Calculated properties

With r2SCAN-D4/SMD//B3LYP-D4 with no outer waters and a literature proton hydration energy, we obtain for the dissociation step [Ru(OH)3(H2O)3]⁺ = [Ru(OH)4(H2O)2] + H⁺ (aqueous) (remark: the same calculation in ωB97M-V/SMD missed its lab check; the method's mean absolute error on like measurements is 4.0 log units) a pKa (25 °C) of 1.3.
Calculations on the aqueous equilibrium H2P2O7²⁻ ⇌ HP2O7³⁻ + H⁺ (ligand, in any protonation state: pyrophosphate) with r2SCAN-D4/SMD//B3LYP-D4 with no outer waters and a literature proton hydration energy (remark: the same calculation in ωB97M-V/SMD missed its lab check; the method's mean absolute error on like measurements is 3.4 log units) yield a pKa (25 °C) of 11.7.
Calculations on the acid dissociation [Sn(C2H3N3)(H2O)3]²⁺ ⇌ [Sn(C2H3N3)(OH)(H2O)2]⁺ + H⁺ in water (ligand, in any protonation state: 1,2,4-triazole) with ωB97M-V/C-PCM//B3LYP-D4 with no outer waters and a literature proton hydration energy (remark: the same calculation in ωB97M-V/SMD missed its lab check) yield a pKa (25 °C) of -6.8.
With ωB97M-V/SMD//B3LYP-D4 with no outer waters and a literature proton hydration energy, we obtain for the reversible dissociation of C4H5NO2(aq) to C4H4NO2⁻(aq) and H⁺(aq) (ligand, in any protonation state: succinimidate) (remark: this method missed its lab check; the method's mean absolute error on like measurements is 3.0 log units) a pKa (25 °C) of 11.0 and a Δ_rG° at 25 °C of 63.0 kJ mol⁻¹.